Simulation summary

MnVRh2 (P4/mmm) was studied in PBEsol+DMFT (remark: not the ground state), where its largest lasting moment of a d shell in the paramagnet equals 3.414 μB and its largest instantaneous moment of a d shell equals 3.615 μB.

tetragonal Zn2VSe4 (I-4, tetragonal) (biaxial ε∥ = +2.4%, (001) plane) was studied in PBEsol+DMFT, where its largest lasting moment of a d shell in the paramagnet equals 1.168 μB, its largest instantaneous moment of a d shell equals 2.017 μB and its mass enhancement of the quasiparticles equals 2.262.

rhombohedral FeCoPt5 (R3m, rhombohedral) (+1% [0001] uniaxial strain) was studied in PBEsol+DMFT, where its largest lasting moment of a d shell in the paramagnet equals 2.690 μB and its largest instantaneous moment of a d shell equals 2.893 μB.

tetragonal CuV4AlTe8 (P-42m, tetragonal) was studied in PBEsol+DMFT, where its largest lasting moment of a d shell in the paramagnet equals 2.307 μB and its largest instantaneous moment of a d shell equals 2.703 μB.

Within PBEsol+DMFT, rhombohedral GdNiSn4Ge2 (R-3m, rhombohedral) is found to have a largest lasting moment of a d shell in the paramagnet of 0.021 μB, a largest instantaneous moment of a d shell of 0.962 μB and a mass enhancement of the quasiparticles of 1.041.

orthorhombic Cr2Ir (Cmcm, orthorhombic) was studied in PBEsol+DMFT, where its largest lasting moment of a d shell in the paramagnet equals 0.496 μB, its largest instantaneous moment of a d shell equals 2.119 μB and its mass enhancement of the quasiparticles equals 1.395.

Within PBEsol+DMFT, hexagonal LaNbB4 (P6/mmm, hexagonal) is found to have a largest lasting moment of a d shell in the paramagnet of 0.000 μB, a largest instantaneous moment of a d shell of 1.666 μB and a mass enhancement of the quasiparticles of 1.030.

orthorhombic ReFe2Si3 (Cmmm, orthorhombic) was studied in PBEsol+DMFT, where its largest lasting moment of a d shell in the paramagnet equals 1.089 μB, its largest instantaneous moment of a d shell equals 1.928 μB and its mass enhancement of the quasiparticles equals 2.471.

Within PBEsol+DMFT, Cd2NiO3 (P-3m1) is found to have a largest lasting moment of a d shell in the paramagnet of 1.884 μB and a largest instantaneous moment of a d shell of 1.916 μB.

Within PBEsol+DMFT, Mg4CoCu3 (P4/mmm) is found to have a largest lasting moment of a d shell in the paramagnet of 0.646 μB, a largest instantaneous moment of a d shell of 1.393 μB and a mass enhancement of the quasiparticles of 1.752.

TiMo4 (I4/m) was studied in PBEsol+DMFT, where its largest lasting moment of a d shell in the paramagnet equals 0.070 μB, its largest instantaneous moment of a d shell equals 1.753 μB and its mass enhancement of the quasiparticles equals 1.106.

tetragonal Hf3V2C3N2 (I4/mmm, tetragonal) (at the lattice parameters of Hf3Nb2C3N2) was studied in PBEsol+DMFT, where its largest lasting moment of a d shell in the paramagnet equals 0.354 μB, its largest instantaneous moment of a d shell equals 1.819 μB and its mass enhancement of the quasiparticles equals 1.298.